Computed values

We ran PBEsol on an Y-for-Ca substitution (Y_Ca) in reznitskyite (VMgCaO4F) (1 in every 4 substituted) and found that its net magnetic moment of the simulation cell (spin only) is 1 μB and its maximum site-projected spin moment is 0.518 μB. When a Sb-for-Te substitution (Sb_Te) (site 1 of 3) in Mo4S5Te3 [Pm, monoclinic] (1 in every 6 substituted) is calculated with BEEF-vdW (remark: doubtful: the moment doesn't fit the electron count, so bands are partly filled on this k-mesh), the net magnetic moment of the simulation cell (spin only) is 0.876 μB and the maximum site-projected spin moment is 0.219 μB. We ran r2SCAN on a neutral P vacancy (site 5 of 7) in Ga6Al2P7Sb [P1] (32-atom cell) and found that its net magnetic moment of the simulation cell (spin only) is 1 μB and its maximum site-projected spin moment is 0.121 μB. When a Ca-for-K substitution (Ca_K) in K2H2FeOF5 [C2/c, monoclinic] (1 in every 8 substituted) is calculated with r2SCAN, the net magnetic moment of the simulation cell (spin only) is 19 μB and the maximum site-projected spin moment is 4.064 μB. We ran mBEEF on a Na-for-Zn substitution (Na_Zn) in chalcopyrite SnZnAs2 [I-42d, tetragonal] (1 in every 8 substituted) (remark: doubtful) and found that its net magnetic moment of the simulation cell (spin only) is 0.190 μB and its maximum site-projected spin moment is 0.020 μB. We ran PBEsol+U on a P-for-S substitution (P_S) (next to 2 Co, 1 Cr and 1 Mg) in CrCoMgS4 [Imma, orthorhombic] (1 in every 16 substituted) (remark: doubtful: the moment doesn't fit the electron count, so bands are partly filled on this k-mesh) and found that its net magnetic moment of the simulation cell (spin only) is 12.33 μB and its maximum site-projected spin moment is 3.219 μB. When neutral antisite Br on the Y sublattice (Br_Y) in a sheet of YBr3 (calculated in a cell of 32 atoms) is calculated with LDA, the net magnetic moment of the simulation cell (spin only) is 2 μB and the maximum site-projected spin moment is 0.707 μB. When the neutral N self-interstitial (N_i) in Al7InN8 [Cm, monoclinic] (calculated in a cell of 32 atoms) is calculated with r2SCAN, the net magnetic moment of the simulation cell (spin only) is 1 μB and the maximum site-projected spin moment is 0.399 μB. We ran r2SCAN on a neutral Ge monovacancy (V_Ge) (site 2 of 6) in Ge11Si [P1, triclinic] (calculated in a cell of 36 atoms) (remark: doubtful: the moment doesn't fit the electron count, so bands are partly filled on this k-mesh) and found that its net magnetic moment of the simulation cell (spin only) is 0.674 μB and its maximum site-projected spin moment is 0.076 μB. When a Hf-for-Cu substitution (Hf_Cu) in CuSiO3 [P21/m, monoclinic] (1 in every 6 substituted) is calculated with rev-vdW-DF2 (remark: not the ground state), the net magnetic moment of the simulation cell (spin only) is 3 μB and the maximum site-projected spin moment is 0.499 μB. We ran r2SCAN+rVV10 on a Co-for-Sn substitution (Co_Sn) in alpha-SnS [Pnma, orthorhombic] (1 in every 16 substituted) and found that its net magnetic moment of the simulation cell (spin only) is 3 μB and its maximum site-projected spin moment is 2.353 μB. We ran SCAN0 on the neutral La self-interstitial (La_i) in La3SeO3 [R-3, rhombohedral] (calculated in a cell of 28 atoms) (remark: doubtful) and found that its net magnetic moment of the simulation cell (spin only) is 0.500 μB and its maximum site-projected spin moment is 0.216 μB. When S substituting for Br in H6AlO4Br [C2/c] (1 in 4) is calculated with r2SCAN+D3(BJ), the net magnetic moment of the simulation cell (spin only) is 1 μB and the maximum site-projected spin moment is 0.591 μB. We ran r2SCAN on a neutral Ti monovacancy (V_Ti) (site 1 of 2) in Ti2HfO6 [Cm, monoclinic] (calculated in a cell of 36 atoms) and found that its net magnetic moment of the simulation cell (spin only) is 4 μB and its maximum site-projected spin moment is 0.772 μB. We ran r2SCAN+rVV10 on a neutral Mn vacancy (site 2 of 2) in Cs2Mn3Te4 [Ibam] (36-atom cell) (remark: not the ground state) and found that its net magnetic moment of the simulation cell (spin only) is 53 μB and its maximum site-projected spin moment is 4.537 μB. We ran MS-B86bl on a neutral F interstitial defect (F_i) in CrCsTe2 [R3m, rhombohedral] (calculated in a cell of 28 atoms) and found that its net magnetic moment of the simulation cell (spin only) is 20.01 μB and its maximum site-projected spin moment is 3.300 μB. We ran LDA on a neutral Sb monovacancy (V_Sb) (site 2 of 2) in Ga6P3AsSb2 [P3m1, trigonal] (calculated in a cell of 36 atoms) (remark: doubtful) and found that its net magnetic moment of the simulation cell (spin only) is 0.000 μB and its maximum site-projected spin moment is 0.000 μB. We ran PBEsol on a Cu-for-Zn substitution (Cu_Zn) in Zn2NiSr2P3 [P63/mmc, hexagonal] (1 in every 12 substituted) (remark: doubtful: two programs disagree under PBEsol) and found that its net magnetic moment of the simulation cell (spin only) is 0.036 μB. We ran PBEsol+SOC on a neutral Ra monovacancy (V_Ra) in MnRa2F6 [P-3m1, trigonal] (calculated in a cell of 27 atoms) and found that its net magnetic moment of the simulation cell (spin only) is 12.99 μB and its largest absolute orbital contribution to an atom's magnetic moment is 0.018 μB. We ran r2SCAN+D3(BJ)-ATM on a neutral In vacancy (site 2 of 2) in MgIn2GeO6 [R3] (40-atom cell) and found that its net magnetic moment of the simulation cell (spin only) is 3 μB and its maximum site-projected spin moment is 0.653 μB. We ran PBEsol on a neutral Zn vacancy (site 6 of 8) in Zn2SeTe [P3m1] (48-atom cell) (remark: doubtful) and found that its net magnetic moment of the simulation cell (spin only) is 0.221 μB and its maximum site-projected spin moment is 0.035 μB. We ran r2SCAN on As substituting for S (site 1 of 7) in Mg2Zn6S7Se [Pm] (1 in 14) (remark: doubtful) and found that its net magnetic moment of the simulation cell (spin only) is 0.333 μB and its maximum site-projected spin moment is 0.124 μB. We ran r2SCAN on a Ga-for-Zn substitution (Ga_Zn) (next to 2 S and 2 Se) in Zn3SSeTe [C2, monoclinic] (1 in every 15 substituted) and found that its net magnetic moment of the simulation cell (spin only) is 0.923 μB and its maximum site-projected spin moment is 0.255 μB. We ran r2SCAN on a neutral Hf monovacancy (V_Hf) (site 1 of 2) in a sheet of PtHf3S8 (calculated in a cell of 36 atoms) (remark: doubtful: the moment doesn't fit the electron count, so bands are partly filled on this k-mesh) and found that its net magnetic moment of the simulation cell (spin only) is 3.512 μB and its maximum site-projected spin moment is 0.426 μB. We ran PBEsol+U on a Mo-for-P substitution (Mo_P) in CuPN2 [I-42d, tetragonal] (with 25% molybdenum) and found that its net magnetic moment of the simulation cell (spin only) is 0.917 μB. We ran GAM on S substituting for O (site 3 of 4) in Na2H2Ni3P2O10 [P-1] (1 in 20) and found that its net magnetic moment of the simulation cell (spin only) is 12 μB and its maximum site-projected spin moment is 1.572 μB. When Cu substituting for Cd in MgCd2ZnO4 [C2/m] (1 in 8) is calculated with LDA (remark: doubtful: the run may have ended in a false, metastable or unconverged electronic or spin state), the net magnetic moment of the simulation cell (spin only) is 0.000 μB and the maximum site-projected spin moment is 0.000 μB. We ran MS1 on a Co-for-Pt substitution (Co_Pt) (6-fold site) in Pt2RbS3 [R-3m, rhombohedral] (1 in every 8 substituted) and found that its net magnetic moment of the simulation cell (spin only) is 0.999 μB and its maximum site-projected spin moment is 0.778 μB. When a neutral Ga monovacancy (V_Ga) (site 2 of 4) in Al2Ga4P5As [P3m1, trigonal] (calculated in a cell of 36 atoms) is calculated with PBEsol (remark: doubtful), the net magnetic moment of the simulation cell (spin only) is 0.125 μB and the maximum site-projected spin moment is 0.030 μB. We ran r2SCAN on Sc substituting for Pb in alpha-PbO2 [Pbcn] (1 in 8) and found that its net magnetic moment of the simulation cell (spin only) is 1 μB and its maximum site-projected spin moment is 0.482 μB. When Hf on a lattice site (Hf_Ni) in face-centered cubic Ni (1 in every 27 substituted) is calculated with r2SCAN (remark: doubtful), the net magnetic moment of the simulation cell (spin only) is 16.82 μB. When a neutral Pt vacancy (site 3 of 5) in NbMnPt14 [P4/mmm] (32-atom cell) is calculated with HISS (remark: doubtful), the net magnetic moment of the simulation cell (spin only) is 18.82 μB.